Simulation summary

According to rev-vdW-DF2, SiClF on the Si-terminated ZrSi₂(021) surface (axes c < a < b) (remark: this method missed its lab check) has an energy of formation from HF(g), SiH₄(g), HCl(g) and H₂(g) of -2.87 eV.
According to optB88-vdW//rev-vdW-DF2, Al(C₂H₅)₂ on Al-terminated Ni₂Al₃(101̄1) (remark: the same calculation in rev-vdW-DF2 missed its lab check) has an E_form (ref. Al(s), CH₄(g), H₂(g)) of 1.63 eV.
At the rev-vdW-DF2 level, atomic Si adsorbed on Si-terminated MnP-type RhSi(011) (axes b < a < c) precovered with 12.6 Si per nm² (1.58 nm² cell) (remark: this method missed its lab check on clean surfaces; the surface itself rearranges; the search may have missed a lower arrangement of the layer) shows a formation energy relative to SiH₄(g) and H₂(g) of -0.13 eV and a ΔΔE_ads vs. clean surface (positive = weaker binding) of 0.44 eV.
At the RPBE//rev-vdW-DF2 level, the SiHCl₂/NiSi(111) adsorption system (Ni/Si-terminated, 2.6 PF₃/nm² preadsorbed) (1.16 nm² cell) (remark: the same calculation in rev-vdW-DF2 missed its lab check on clean surfaces) shows a formation energy w.r.t. HCl(g) + SiH₄(g) + H₂(g) of -1.27 eV and a ΔΔE_ads vs. clean surface (positive = weaker binding) of 0.63 eV.
According to HISS, interstitial Cl in amorphous In-Ga-Zn oxide (In:Ga:Zn = 2:2:1) (at a site where it rests at charge -1 as a chloride ion, with Cl bonded to In at 2.54 Å, Fermi level at the conduction band minimum, against ½Cl2) (remark: a learned potential made the glass; not checked against measurements; one site in one model; includes a lasting rearrangement of the glass) has a defect formation energy, q = -1 of -1.87 eV.
According to optB88-vdW//rev-vdW-DF2, Hf(HCl)Cp2(NH)Cl adsorbed on Hf/N-terminated HfN(100) (remark: the same calculation in rev-vdW-DF2 missed its lab check; an adsorbate's ring lies on the surface, and has nearly left its metal) has a formation energy E_f with respect to solid hafnium and gaseous CH₄, HCl, NH₃ and H₂ of 3.95 eV.
At the RPBE//rev-vdW-DF2 level, HCOO adsorbed on Mo(110) precovered with 1.1 PhMe per nm² (1.75 nm² cell) (remark: the same calculation in rev-vdW-DF2 missed its lab check on clean surfaces) shows a formation energy w.r.t. H₂O(g) + CH₄(g) + H₂(g) of 0.95 eV.
According to DFT-r2SCAN, interstitial H near the interface of GeO2 on Ge(001) (0.3 Å into the amorphous GeO2 from interface 1, bonded to 1 O at charge +1, bonded to 1 Ge at charge -1, Fermi level at the VBM of Ge, against H2 molecules) (remark: one site in one model; includes a wider rearrangement of the stack; the H stays a proton, with its electrons on the stack's own atoms; not converged with the cell's size; not checked against measurements) has a formation energy (q = 0) of 1.09 eV.
At the rev-vdW-DF2 level, SiH3SiHSiH3 adsorbed on Si-terminated tetragonal MoSi2(112) precovered with 3.6 (Cp) per nm² (1.65 nm² cell) (remark: this method missed its lab check on clean surfaces; the layer rearranges into a higher form than its reference, and a lower one may exist; the search may have missed a lower arrangement of the layer) shows a formation energy relative to SiH₄(g) and H₂(g) of 0.27 eV.
According to optB88-vdW//rev-vdW-DF2, OH on Ir(211) with 9.1 preadsorbed CO per nm² (1.09 nm² cell) (remark: the same calculation in rev-vdW-DF2 missed its lab check on clean surfaces) has a formation energy relative to H₂O(g) and H₂(g) of 0.32 eV and a ΔΔE_ads vs. clean surface (positive = weaker binding) of 1.03 eV.
According to DFT-HSE06, oxygen vacancy (V_O) in the vicinity of the Al₂O₃/Al₀.₂₅Ga₀.₇₅N(0001) interface (3.1 Å into the amorphous Al2O3 from interface 1, the Ga face, (0001), of Al0.25Ga0.75N against Al2O3, at a site bonded to 3 Al, Fermi level at the VBM of Al0.25Ga0.75N, against O2 molecules) (remark: one site in one model; not converged with the cell's size; a lower structure may be missing; not checked against measurements) has a formation energy (q = +2) of 0.40 eV.
According to rev-vdW-DF2, CH₃C(O)₂CHC(CH₃)O/Pt(111) (remark: this method missed its lab check) has a formation energy w.r.t. CH₄(g) + H₂O(g) + H₂(g) of 6.15 eV.
At the HISS level, an O vacancy near the interface of amorphous HfO2 on monolayer WSe2 (5.2 Å into the amorphous HfO2 from interface 1, at a site bonded to 4 Hf, Fermi level at the VBM of monolayer WSe2, against O2 molecules) (remark: one site in one model; not checked against measurements) shows a formation energy (q = +1) of 5.16 eV and a formation energy (q = 0) of 6.42 eV.
According to optB88-vdW//rev-vdW-DF2, O on Mo₃Si(110), Si-terminated and precovered with 14.8 Si adatoms/nm² (1.35 nm² cell) (remark: the same calculation in rev-vdW-DF2 missed its lab check on clean surfaces; the surface itself rearranges; the layer has a lower arrangement that the search missed) has a formation energy relative to H₂O(g) and H₂(g) of -1.92 eV and a ΔΔE_ads vs. clean surface (positive = weaker binding) of -1.16 eV.
At the r2SCAN+rVV10//rev-vdW-DF2 level, HCOO on Ru(0001) with 2.0 preadsorbed CH₂CHCHCH₂ per nm² (1.02 nm² cell) (remark: the same calculation in rev-vdW-DF2 missed its lab check on clean surfaces) shows a formation energy w.r.t. H₂O(g) + CH₄(g) + H₂(g) of 0.76 eV and a ΔΔE_ads vs. clean surface (positive = weaker binding) of 0.02 eV.
According to rev-vdW-DF2, TaHCp2(NH) adsorbed on N-terminated ε-TaN(10-11) (remark: this method missed its lab check) has an E_form using solid Ta and CH₄, NH₃ and H₂ gases as references of 6.04 eV.